Computed values

| compound | space group | case | method | remark | result | lab value |
|---|---|---|---|---|---|---|
| Ag-Sn-Bi compound Ag4SnBi | F-43m, #216 | neutral Sn-site vacancy, 24 atoms per supercell, pure elements as reference | LDA | doubtful: it includes the strain energy of another functional's geometry | ΔEf 1.25 eV | - |
| Ta-Pt-Ni compound Ta4PtNi | P4/mcc, #124 | - | PBEsol | - | V/N 16.3 Å3/atom | - |
| Ruddlesden–Popper Sr3Ti2O7 | - | - | WC | - | calculated largest spacing between adjacent energy levels near the Fermi level 1.888 eV; calculated energy gap between occupied and unoccupied states 1.888 eV | band gap 3.2 eV (layered perovskite) |
| Sr2CoNbO6 | Fm-3m | Zn substituting for Co, 1 in 4 | r²SCAN | - | max. atomic spin moment ms 3.142 μB | - |
| rubidium indium bismuth hydride RbInBiH | R3m, #160 | Sb dopant on a Bi site, 1 out of 8 | vdW-DF2 | doubtful: it includes the strain energy of another functional's geometry | ΔE_sub -0.19 eV | - |
| ruthenium aluminum silicide Ru2AlSi | P4/mmm, #123 | (110) surface plane, 4.1 Å slab | PBEsol+DMFT | - | calculated band gap 0.00 eV | - |
| Nb-Mo-Sn compound Nb6MoSn | Pm-3, #200 | Pb dopant on a Sn site, 1 out of 4 | PBEsol | - | D(E) averaged from about 0.4 eV below to about 0.4 eV above EF 0.739 states/eV per atom | - |
| Ca-Pt-Ag compound Ca4Pt3Ag | R-3m, #166 | (10-10) surface plane, 7.1 Å slab | r2SCAN+SOC | - | D(E) averaged from about 0.2 eV below to about 0.2 eV above EF 0.304 states/eV per atom | - |
| titanium mononitride | - | Ce dopant on a Ti site, 1 out of 16 | PBEsol | - | length of lattice vector a 4.266 Å; average bond length at the dopant site (6 nearest neighbors) 2.255 Å; atomic volume change ΔΩ/Ω0 4.495 % | - |
| Ga2Al3 | R-3m | (10-11) surface, 5.0 Å film | HISS | - | calculated band gap 0.00 eV | - |
| Hf-Cu-Zn compound Hf4CuZn3 | P4/mmm, #123 | (110) surface plane, 9.1 Å slab | HSE06 | doubtful: it includes the strain energy of another functional's geometry | surface formation energy 1.91 J m⁻² | - |
| L12 scandium trialuminide | Pm-3m, #221 | - | LDA | - | D(E) averaged from about 0.4 eV below to about 0.4 eV above EF 0.312 states/eV per atom | - |
| Li2MgI4 | Cmmm | neutral I vacancy (5-fold site), 42-atom cell | r2SCAN+rVV10 | - | total spin moment per cell 1 μB; max. atomic spin moment ms 0.088 μB | - |
| Y-Ru-Ag compound Y5RuAg4 | P4/mmm, #123 | - | HSE06 | doubtful: it includes the strain energy of another functional's geometry | formation energy per atom -0.38 eV atom⁻¹ | - |
| Ti-Ta-W-Co compound Ti8TaWCo6 | I4/mmm, #139 | - | EAM (force field) | - | polycrystalline transverse sound velocity 2.371 km/s; Debye temperature ΘD from the average sound velocity 321.9 K | - |
| MgMnF4 | C2/c | (001) surface, 3.6 Å film | HSE06 | - | mean nearest-neighbour (NN) spacing 2.048 Å; distance between the top and bottom atomic planes of the slab 1.957 Å; shortest interatomic distance 1.997 Å | - |
| platinum telluride Pt2Te | P6_3/mmc, #194 | (10-11) surface plane, 12.6 Å slab | SCAN+rVV10 | - | workfunction 5.13 eV | - |
| L12 Ni3Fe | - | Au dopant on a Fe site, 1 out of 8 | r²SCAN | - | D(E) averaged from about 0.4 eV below to about 0.4 eV above EF 0.610 states/eV per atom; spin polarisation in the vicinity of the Fermi level -55.89 %; total spin moment per cell 38.55 μB; max. atomic spin moment ms 3.227 μB | - |
| VW2Si6 | C222 | (001) surface, 19.3 Å film | PET-OMAD-S (machine-learned potential) | - | surface formation energy 2.04 J m⁻² | - |
| Mo4S3Se2Te3 | Pm, #6 | - | HSE06 | - | calculated largest spacing between adjacent energy levels near the Fermi level 1.157 eV; calculated energy gap between occupied and unoccupied states 1.157 eV | - |
| Pt-Sn compound Pt8Sn | I4/mmm, #139 | (001) surface plane, 7.9 Å slab | mBEEF | - | workfunction 5.57 eV | - |
| LaYTl2S4 | P2/m | neutral La-on-Tl antisite (site 1 of 2), 32-atom cell, from the pure elements | LAK | doubtful: it includes the strain energy of another functional's geometry | ΔEf -0.86 eV | - |
| AgCuIn2Sn2S8 | Imm2, #44 | neutral S-site vacancy (next to 1 Cu, 2 In and 1 Sn), 28 atoms per supercell, pure elements as reference | HSE06 | doubtful: it includes the strain energy of another functional's geometry | ΔEf 2.13 eV | - |
| Co-Pt-Rh compound CoPt2Rh12 | I4/m, #87 | - | PET-OMat-S (machine-learned potential) | - | K0 234 GPa | - |